First-principles data

Formula; Symmetry; Method; Computed energy gap [eV]
RuBe2H6; No. 148; HSE06; 4.3
CaZn11; No. 141; r²SCAN; 0.0
BaSr(O2)2; No. 11; HSE06; 5.3
Cu2IBr; No. 122; r²SCAN+rVV10; 1.3